First-principles data

Compound	Symmetry	System	Theory	Remark	Highest zone-center phonon [cm⁻¹]
orthorhombic GaLiSSe	I2<sub>1</sub>2<sub>1</sub>2<sub>1</sub>	-1% biaxial strain in the (010) plane	r2SCAN	without LO-TO splitting	369
LaIn2Ge2	P-3m1	-	PBEsol	without LO-TO splitting	182
In3Al2GaSb6	P31m	+1.5% biaxial strain in the (0001) plane, other dimensions held	SevenNet-0 (machine-learned potential)	without LO-TO splitting	261
Sn2ZrS4Se2	P3m1	-	MACE-MPA-0+D3(BJ) (machine-learned potential)	without LO-TO splitting	337
SrNa2SiTe4	I222	on the lattice of SrAg2SiTe4	PET-OMat-S (machine-learned potential)	without LO-TO splitting	361
monoclinic PtSn<sub>2</sub>S<sub>4</sub>Se<sub>2</sub>	C2/m	-1% biaxial strain in the (100) plane	PET-OMat-S+D3(BJ) (machine-learned potential)	without LO-TO splitting	329
CaSnTe2	P4/mmm	-	SevenNet-l3i5 (machine-learned potential)	without LO-TO splitting	147
rhombohedral Cu<sub>3</sub>Sc<sub>2</sub>Mg<sub>2</sub>	R-3m	-	PET-MAD-S 1.6 (machine-learned potential)	without LO-TO splitting	311